First-principles data

Task: estimate the DFT (r2SCAN) result for Ti on Al's site in Al2Ti in Cmmm (site of multiplicity 4 and symmetry m2m, with the a axis shorter than b).
Answer: relaxation volume (96-site supercell) 3.8 Å³ and Bader charge of the antisite Ti atom 0.64 e

Q: What does DFT (r2SCAN) give for a defect pair of the Na interstitial and substitutional B in diamond cubic Si (energetically preferred configuration in each charge state)?
A: The relaxation volume (charge 0) is -1.8 Å³, the slope of the formation energy with tensile biaxial strain in the (001) plane (charge 0) is 14 meV/%, the slope of the formation energy with tensile strain under uniaxial stress along [110] (charge 0, minimum over orientations) is -1 meV/% and the slope of the formation energy with tensile strain under uniaxial stress along [110] (charge 0, maximum over orientations) is 14 meV/%.

Task: estimate the DFT (r2SCAN) result for substitutional Rh in fcc Al (remark: the same calculation in PBEsol missed its lab check).
Answer: relaxation volume -7.1 Å³, slope of the formation energy with tensile biaxial strain in the (111) plane 48 meV/% and slope of the formation energy with tensile strain under uniaxial stress along [100] 14 meV/%

Q: What does DFT (r2SCAN) give for an Al vacancy defect in AlNi in Pm3̄m, No. 221?
A: The relaxation volume (108-site supercell) is -5.4 Å³.

Q: What does DFT (PBEsol) give for substitutional Si on the Ru site in B2 AlRu (remark: not checked against measurements)?
A: The relaxation volume is 1.4 Å³, the slope of the formation energy with tensile biaxial strain in the (001) plane is -20 meV/% and the slope of the formation energy with tensile strain under uniaxial stress along [100] is -7 meV/%.

Q: What does DFT (PBEsol) give for Fe on Ti's site in rock-salt TiC in Fm-3m (remark: not checked against measurements)?
A: The relaxation volume is -3.7 Å³, the local moment on the solute is 1.7 μB, the change in the total moment from the defect is 2.1 μB, the slope of the formation energy with tensile biaxial strain in the (001) plane is 97 meV/% and the slope of the formation energy with tensile strain under uniaxial stress along [100] is 40 meV/%.

Task: estimate the DFT (r2SCAN) result for B at a vacancy trap on the Al sublattice of AlTi in P4/mmm, No. 123 (B coordinated by 8 Ti and 4 Al) (remark: run without spin, though r2SCAN would give the crystal moments; rough, from a coarse k-mesh).
Answer: relaxation volume -11.1 Å³

Task: estimate the DFT (r2SCAN) result for a defect pair of a B vacancy defect and substitutional C on the N site in c-BN (energetically preferred configuration in each charge state) (remark: not checked against measurements).
Answer: relaxation volume (charge -2, Fermi level at the valence band top) 3.3 Å³, relaxation volume (charge -2, Fermi level at the conduction band bottom) 2.2 Å³, slope of the formation energy with tensile biaxial strain in the (001) plane (charge -2, Fermi level at the valence band top) -127 meV/%, slope of the formation energy with tensile strain under uniaxial stress along [110] (charge -2, Fermi level at the valence band top, minimum over orientations) -130 meV/% and slope of the formation energy with tensile strain under uniaxial stress along [110] (charge -2, Fermi level at the valence band top, maximum over orientations) 3 meV/%

Task: estimate the DFT (r2SCAN) result for substitutional Zr on the Hf site in monoclinic HfO₂ in P2₁/c, No. 14 (energetically preferred configuration in each charge state) (remark: not checked against measurements).
Answer: relaxation volume (charge -1, Fermi level at the valence band top) 3.9 Å³ and relaxation volume (charge -1, Fermi level at the conduction band bottom) 3.0 Å³

Q: What does DD-r²SCAN give for a defect pair of substitutional B on the Si site and substitutional As on the Si site in 4H-SiC in P6₃mc, No. 186 (energetically preferred configuration in each charge state) (remark: not checked against measurements)?
A: The relaxation volume (charge 0) is -4.5 Å³, the slope of the formation energy with tensile biaxial strain in the (001) plane (charge 0) is 123 meV/%, the slope of the formation energy with tensile strain under uniaxial stress along [100] (charge 0, minimum over orientations) is 49 meV/% and the slope of the formation energy with tensile strain under uniaxial stress along [100] (charge 0, maximum over orientations) is 50 meV/%.

Task: estimate the DFT (r2SCAN) result for substitutional Co on the Ni site in Ni₂Si in Pnma, No. 62 (4c nickel site, first neighbor a silicon atom 2.29 Å away).
Answer: relaxation volume (192-site supercell) -0.6 Å³, distance from the defect atom to the nearest Si atom 2.26 Å and Bader charge of the Co defect atom -0.45 e

Task: estimate the DFT (r2SCAN) result for Al vacancy in PtAl2 in Fm-3m.
Answer: relaxation volume (192-site supercell) -5.2 Å³ and distance from the vacant site to the nearest Pt atom 2.56 Å

Q: What does DFT (r2SCAN) give for interstitial Al in wurtzite AlN in P6₃mc, No. 186 (energetically preferred configuration in each charge state) (remark: not checked against measurements)?
A: The relaxation volume (charge +3, Fermi level at the valence band top) is 10.1 Å³, the relaxation volume (charge +3, Fermi level at the conduction band bottom) is 30.4 Å³, the slope of the formation energy with tensile biaxial strain in the (001) plane (charge +3, Fermi level at the valence band top) is 64 meV/%, the slope of the formation energy with tensile strain under uniaxial stress along [100] (charge +3, Fermi level at the valence band top, minimum over orientations) is 16 meV/% and the slope of the formation energy with tensile strain under uniaxial stress along [100] (charge +3, Fermi level at the valence band top, maximum over orientations) is 38 meV/%.

Task: estimate the DFT (PBEsol) result for Na on Zn's site next to a vacancy of Zn in wurtzite ZnO in P63mc (in the lowest form on its migration path) (remark: the pair may not be bound; a rival form or path lies close; not checked against measurements).
Answer: relaxation volume (charge -3, Fermi level at the valence band top) 6.3 Å³ and relaxation volume (charge -3, Fermi level at the conduction band bottom) 1.5 Å³

Q: What does DFT (r2SCAN) give for Pd on Al's site in CuAl2 in I4/mcm?
A: The relaxation volume (192-site supercell) is -2.6 Å³, the distance from the defect atom to the nearest Al atom is 2.52 Å, the displacement of the Pd defect atom from the center of its site is 0.19 Å and the Bader charge of the Pd defect atom is -1.16 e.

Q: What does DFT (r2SCAN) give for a defect pair of substitutional Si on the Ga site and substitutional Li on the Zn site in ZnGaInO₄ in P2/m, No. 10 (cation-ordered structure, lowest-energy configuration for each charge state) (remark: not checked against measurements)?
A: The relaxation volume (charge 0) is -4.8 Å³, the slope of the formation energy with tensile biaxial strain in the (001) plane (charge 0) is 113 meV/% and the slope of the formation energy with tensile strain under uniaxial stress along [100] (charge 0) is 15 meV/%.

Q: What does hybrid DFT (HSE06) give for interstitial H next to interstitial H in hexagonal La2O3 in P-3m1 (in its lowest form at each charge) (remark: not checked against measurements)?
A: The relaxation volume (charge 0) is 2.6 Å³, the slope of the formation energy with tensile biaxial strain in the (001) plane (charge 0) is -49 meV/%, the slope of the formation energy with tensile strain under uniaxial stress along [100] (charge 0, minimum over orientations) is -19 meV/% and the slope of the formation energy with tensile strain under uniaxial stress along [100] (charge 0, maximum over orientations) is -3 meV/%.

Task: estimate the DFT (r2SCAN) result for H diffusing interstitially in NiSi in Pnma, No. 62 (at the highest-energy transition state for diffusion along [010], H coordinated by 2 Ni and 1 Si) (remark: rough, from a coarse k-mesh).
Answer: relaxation volume 4.5 Å³

Task: estimate the DFT (r2SCAN) result for a defect pair of the H interstitial and the F interstitial in zinc-blende Si₀.₅Ge₀.₅ (atomically ordered alloy, global-minimum geometry for each charge state q) (remark: not checked against measurements).
Answer: relaxation volume (charge 0) 17.5 Å³, slope of the formation energy with tensile biaxial strain in the (001) plane (charge 0) -120 meV/%, slope of the formation energy with tensile strain under uniaxial stress along [110] (charge 0, minimum over orientations) -67 meV/% and slope of the formation energy with tensile strain under uniaxial stress along [110] (charge 0, maximum over orientations) -49 meV/%

Task: estimate the DFT (r2SCAN) result for a defect pair of a Zr vacancy defect and substitutional Ta on the Zr site in monoclinic ZrO₂ (in the lowest-energy configuration along its migration path) (remark: a rival form or path lies close; not checked against measurements).
Answer: relaxation volume (charge -3, Fermi level at the valence band top) 3.8 Å³ and relaxation volume (charge -3, Fermi level at the conduction band bottom) 3.4 Å³

Q: What does DFT (r2SCAN) give for N substituting for Ir in an off-center position in AlIr in Pm3̄m, No. 221?
A: The relaxation volume (216-site supercell) is -2.3 Å³, the distance from the defect atom to the nearest Al atom is 1.94 Å, the displacement of the N defect atom from the center of its site is 1.22 Å and the Bader charge of the N defect atom is -2.21 e.

Task: estimate the DFT (r2SCAN) result for Mn on Si's site in beta-Si3N4 in P63/m (in its lowest form at each charge) (remark: not checked against measurements).
Answer: relaxation volume (charge 0) 4.4 Å³

Task: estimate the DFT (r2SCAN) result for substitutional Sb in Rh in Fm3̄m, No. 225 (remark: the same calculation in PBEsol missed its lab check).
Answer: relaxation volume 5.5 Å³, slope of the formation energy with tensile biaxial strain in the (111) plane -141 meV/% and slope of the formation energy with tensile strain under uniaxial stress along [100] -37 meV/%

Q: What does DFT (r2SCAN) give for substitutional As on the Si site in tetragonal MoSi₂ (remark: not checked against measurements)?
A: The relaxation volume is 3.0 Å³, the slope of the formation energy with tensile biaxial strain in the (001) plane is -95 meV/% and the slope of the formation energy with tensile strain under uniaxial stress along [100] is -36 meV/%.